Simulation summary

We ran DFT (LDA) on TiTaSiGe (Pmmm) (-2% uniaxial strain along [100]) and found that its density of states N(E) averaged over approximately EF ± 0.2 eV is 0.468 states/eV per atom.